DFT results

cubic KMgF3 (100) deposited on tetragonal CaHI (001)
functional: r²SCAN+rVV10
work of separation (WoS): 0.278 J m⁻²
d_min (film–substrate): 3.19 Å
interfacial dipole: 0.352 eV

α-CaF2 (110) deposited on tetragonal ZnSnP2 (100), lattice match 2
functional: r²SCAN+rVV10
work of separation (WoS): 0.169 J m⁻²
d_min (film–substrate): 3.04 Å
interfacial dipole: 0.202 eV

Fm-3m SrTe(100) on P-3m1 BaMg2Sb2(10-11)
functional: r²SCAN+rVV10 with HSE06 band edges
valence-band offset (SrTe minus BaMg2Sb2): -0.938 eV
conduction-band offset (SrTe minus BaMg2Sb2): 0.0933 eV

rutile-type IrO2 (101) deposited on TiO2 (101) (P4_2/mnm)
functional: r²SCAN+rVV10 with HSE06 band edges
remark: this method failed a lab check: a barrier's change between two metals on one substrate
Ec − EF at the interface: 1.48 eV
EF − Ev at the interface: 1.89 eV